Computed values

* bare Mo(110) compared with AlN(0001) terminated on its top Al atoms by NH2 (three sites in four) and NH3 (one site in four), initial uptake of MoO2Cl2 after the inhibitor bis(dimethylamino)dimethylsilane (100 Pa; a layer with a one-molecule gap in each cell wherever it stays), partial pressure of the precursor: 10 Pa: transition-state theory on r2SCAN+rVV10 (no better than guessing on published processes) (remark: this method missed its lab check on sticking probabilities; first steps on ideal surfaces, not a film's selectivity; the limits are for a further step that takes 1 s or no time; this approach missed its lab check on selectivity; uptake on AlN is rough; uptake on Mo(110) is rough) lower bound on log10 of the ratio of uptake rates, Mo(110) to AlN, at 250 °C 2.1, lower bound on log10 of the ratio of uptake rates, Mo(110) to AlN, at 400 °C 2.9, lower bound on log10 of the ratio of uptake rates, Mo(110) to AlN, at 550 °C 3.4, upper estimate of log10 of the uptake rate on Mo(110) relative to AlN at 250 °C 5.4, upper estimate of log10 of the uptake rate on Mo(110) relative to AlN at 400 °C 5.5, upper estimate of log10 of the uptake rate on Mo(110) relative to AlN at 550 °C 5.5